DFT (PBEsol) predicts that platinum cluster containing 3 atoms, supported on rhodium(111) (adsorption only, no surface reaction) (remark: the same calculation in r2SCAN+rVV10 missed its lab check) has an energy of the heaped or upright form less the flat-lying form of 1.64 eV.
r²SCAN+rVV10 predicts that an adsorbed W4 cluster on an α-cristobalite SiO₂(101) slab with areal densities of 2.4 nm⁻² for OSi(CH3)3 and 2.4 nm⁻² for OH (adsorption only, no surface reaction) (remark: this method missed its lab check; may include a change of the surface itself; an atom lies within the surface; rests on an intact structure that is metastable against reacting with the surface; the flat form isn't level) has an energy of the heaped or upright form less the flat-lying form of -0.67 eV.
DFT (PBEsol) predicts that a supported Sb_5 cluster on a single layer of MoTe₂ (adsorption only, no surface reaction) (remark: the same calculation in r2SCAN+rVV10 missed its lab check) has an energy of the heaped or upright form less the flat-lying form of -0.94 eV.
DFT (PBEsol) gives Bi_5/m-HfO₂(1̄11) with 2.3 terminal OH/nm² and 2.3 bridging OH/nm² (adsorption only, no surface reaction) (remark: the same calculation in r2SCAN+rVV10 missed its lab check; the flat form isn't level) an energy of the heaped or upright form less the flat-lying form of -1.54 eV.
r²SCAN+rVV10 predicts that a 4-atom Nb cluster on bare Si(100), with buckled dimers (p(2×2)) (unreacted with the surface) (remark: this method missed its lab check; an atom lies within the surface; may include a change of the surface itself; the flat form isn't level) has an energy of the heaped or upright form less the flat-lying form of 1.73 eV.
HSE06+D3(BJ)//r²SCAN+rVV10 predicts that a 6-atom Re cluster on bare β-Si3N4(0001) (unreacted with the surface) (remark: the same calculation in r2SCAN+rVV10 missed its lab check; the surface is metastable, as it has a lower form) has an energy of the heaped or upright form less the flat-lying form of -0.07 eV.
r²SCAN+rVV10 gives a 4-atom Sn cluster on monolayer WS2 (unreacted with the surface) (remark: this method missed its lab check; the flat form isn't level) an energy of the heaped or upright form less the flat-lying form of 0.40 eV.